orthorhombic ytterbium(II) hydride, uniaxial [100] strain of +2%, laterally clamped
functional: DFT-PBEsol
lowest optical phonon at the zone centre (negative if imaginary): 70.94 cm⁻¹
mean electronic relative permittivity: 4.754

anti-CdCl2-type dicesium oxide, -1.5% (0001) biaxial strain
functional: PET-MAD-S 1.6 (machine-learned potential)
remark: doubtful: it relaxed to a cell whose proportions differ from the given one's by over 8%
lowest optical phonon at the zone centre (negative if imaginary): 52.23 cm⁻¹

orthorhombic ruthenium diboride
functional: DFT-r2SCAN
lowest optical phonon at the zone centre (negative if imaginary): 138.4 cm⁻¹

2H-tungsten(IV) selenide, -2% (0001) biaxial strain
functional: rev-vdW-DF2
lowest optical phonon at the zone centre (negative if imaginary): 13.20 cm⁻¹

red copper oxide (Cu2O) (Pn-3m), +3% uniaxial deformation along [111]
functional: PBE+D3
lowest optical phonon at the zone centre (negative if imaginary): 55.01 cm⁻¹

1T-TiSe2 (P-3m1)
functional: DFT (LDA)
lowest optical phonon at the zone centre (negative if imaginary): 143.5 cm⁻¹

CuFeSi4 (R-3m)
functional: PET-OMat-S (machine-learned potential)
lowest optical phonon at the zone centre (negative if imaginary): 112.2 cm⁻¹

indium(II) telluride (InTe), 2D sheet
functional: DFT (LDA)
lowest optical phonon at the zone centre (negative if imaginary): 31.51 cm⁻¹